Simulation summary

Q: What does N12-SX give for SrCa2Cd3Se6 (space group C2) (remark: doubtful: it includes the strain energy of another functional's geometry)?
A: The alloy formation enthalpy from the C2/m parent compounds SrCa5Se6 and SrCd5Se6 is 20.11 meV per atom.